| compound | method | remark | transition-state energy relative to the separately adsorbed reactants [eV] |
|---|---|---|---|
| the reaction Al(CH3)3F* + WF5* → Al(CH3)2F* + W(CH3)F5* on W(110) | rev-vdW-DF2 | this method missed its lab check; a pose with a barely broken bond is lower; a lower path, on which other bonds change too, may exist; the path's real top is probably higher; a lower minimum lies just before the saddle; only an estimate, as no saddle converged; further bonds break past the saddle | 0.72 |
| reaction H2O* + O* → 2 OH* on Si/Ti-terminated C54-TiSi2(131) (axes a < b < c) | optB88-vdW//rev-vdW-DF2 | the same calculation in rev-vdW-DF2 missed its lab check | 0.49 |